Simulation summary

La-doped HfO2/SiO2 on Si(001), O atom (bonded to 1 Si at 1.61 Å and 2 La at 2.37 to 2.44 Å; 0.2 Å into the amorphous HfO2 from the SiO2/HfO2 interface nearest the channel's upper face) in a stack by HSE06 (remark: one small model of the interface) -> intrinsic-atomic-orbital (IAO) charge of O (ground state) -0.83 e
amorphous SiO₂ with a monoclinic ZrO₂(001) overlayer, O atom (bonded to 2 Si at 1.62 Å with an angle of 131°; 6.7 Å into the amorphous SiO2 from the interface) in a stack by HSE06 (remark: one small model of the interface) -> intrinsic-atomic-orbital (IAO) charge of O (ground state) -0.93 e
non-crystalline Al₂O₃ layer over a non-crystalline SiO₂ underlayer, O atom (bonded to 2 Si at 1.77 to 1.79 Å and 1 Al at 1.91 Å; 4.6 Å from the defect's centre; 0.4 Å into the amorphous Al2O3 from the interface) at an O vacancy (charge +2; 0.6 Å into the amorphous Al2O3 from the interface) in a stack by HSE06 (remark: one small model of the interface) -> intrinsic-atomic-orbital (IAO) charge of O (ground state) -0.85 e
amorphous HfO2 on amorphous InGaZn4O7, O atom (bonded to 3 Zn at 1.96 to 2.17 Å and 1 In at 2.13 Å; 2.8 Å into the amorphous InGaZn4O7 from the interface) in a stack by HSE06 (remark: one small model of the interface) -> intrinsic-atomic-orbital (IAO) charge of O (ground state) -1.25 e
non-crystalline Y₂O₃ layer over a non-crystalline SiO₂ underlayer, O atom (bonded to 2 Si at 1.61 to 1.63 Å with an angle of 121°; 5.8 Å into the amorphous SiO2 from the interface) in a stack by HSE06 (remark: one small model of the interface) -> intrinsic-atomic-orbital (IAO) charge of O (ground state) -0.92 e
SiO₂/Al₀.₂₅Ga₀.₇₅N system (polar Al₀.₂₅Ga₀.₇₅N orientations), O atom (bonded to 1 Si at 1.59 Å and 1 Ga at 1.78 Å with an angle of 125°; 1.0 Å into the amorphous SiO2 from the interface at the metal face (0001) of Al0.25Ga0.75N) in a stack by HSE06 (remark: one small model of the interface) -> intrinsic-atomic-orbital (IAO) charge of O (ground state) -0.89 e
amorphous Al2O3 on amorphous InGa3Zn2O8, O atom (bonded to 1 Al at 1.74 Å, 1 Ga at 1.85 Å and 1 Zn at 2.01 Å; 4.0 Å from the defect's centre; 1.1 Å into the amorphous InGa3Zn2O8 from the interface) at an O vacancy with added 2 H (charge +4; 1.1 Å into the amorphous Al2O3 from the interface) in a stack by HSE06 (remark: one small model of the interface; includes a wider rearrangement of the stack; atoms move off their sites; the passivant doesn't stay bonded at the defect) -> intrinsic-atomic-orbital (IAO) charge of O (ground state) -0.96 e
bilayer model 2 of a-SiO₂ on top of a-InGaZnO₄, O atom (bonded to 1 Ga at 1.89 Å, 2 Zn at 1.91 to 2.20 Å and 1 In at 2.09 Å; 2.9 Å into the amorphous InGaZnO4 from the interface) in a stack by HSE06 (remark: one small model of the interface) -> intrinsic-atomic-orbital (IAO) charge of O (ground state) -0.99 e
layer of (100)-oriented o-HfO₂ with an amorphous SiO₂ underlayer, O atom (bonded to 1 Si at 1.62 Å and 1 Hf at 2.02 Å with an angle of 164°; at the interface) in a stack by HSE06 (remark: one small model of the interface) -> intrinsic-atomic-orbital (IAO) charge of O (ground state) -0.87 e
SiO₂ on (11̄00) 4H-SiC, O atom (bonded to 2 Si at 1.63 to 1.64 Å with an angle of 125°; 3.0 Å from the defect's centre; 2.8 Å into the amorphous SiO2 from the interface) at a Si dangling bond (backed by three C) with added F (charge 0; 0.3 Å into the amorphous SiO2 from the interface) in a stack by HSE06 (remark: one small model of the interface) -> intrinsic-atomic-orbital (IAO) charge of O (ground state) -0.91 e
amorphous SiO₂ film on a monolayer of MoS₂, O atom (bonded to 1 H at 0.96 Å and 1 Si at 1.61 Å with an angle of 120°; 3.3 Å into the amorphous SiO2 from the interface) in a stack by HSE06 on HSE06+D3(BJ) geometries (remark: one small model of the interface) -> intrinsic-atomic-orbital (IAO) charge of O (ground state) -0.86 e
SiO2 on Si(001) under 1.5% biaxial tension, O atom (bonded to 2 Si at 1.61 to 1.62 Å with an angle of 156°; 3.7 Å from the defect's centre; 2.1 Å into the amorphous SiO2 from the interface) at a Si dangling bond (backed by three Si) (charge 0; spin moment 1 μB; 0.9 Å into the Si from the interface) in a stack by HSE06 (remark: one small model of the interface) -> intrinsic-atomic-orbital (IAO) charge of O (ground state) -0.92 e
β-Ga₂O₃(2̄01) capped with amorphous Al₂O₃, O atom (bonded to 3 Al at 1.80 to 1.82 Å; 5.7 Å into the amorphous Al2O3 from the interface) in a stack by HSE06 (remark: one small model of the interface; the glass has partly ordered) -> intrinsic-atomic-orbital (IAO) charge of O (ground state) -0.90 e
amorphous Al2O3 on amorphous In3GaZn2O8, O atom (bonded to 2 Zn at 1.95 to 1.96 Å and 2 In at 2.10 to 2.31 Å; 1.7 Å into the amorphous In3GaZn2O8 from the interface) in a stack by HSE06 (remark: one small model of the interface) -> intrinsic-atomic-orbital (IAO) charge of O (ground state) -1.08 e
amorphous Al2O3 on amorphous InGaZnO4, O atom (bonded to 1 Ga at 1.86 Å, 2 Zn at 1.95 to 2.30 Å and 1 In at 2.22 Å; 6.7 Å into the amorphous InGaZnO4 from the interface) in a stack by HSE06 (remark: one small model of the interface) -> intrinsic-atomic-orbital (IAO) charge of O (ground state) -0.97 e
Al₂O₃ on the cation-terminated (001) face of In₀.₅Ga₀.₅As, O atom (bonded to 2 Al at 1.75 Å and 1 In at 2.15 Å; 1.3 Å into the amorphous Al2O3 from the interface) in a stack by HSE06 (remark: one small model of the interface; the alloy is an ordered stand-in) -> intrinsic-atomic-orbital (IAO) charge of O (ground state) -0.90 e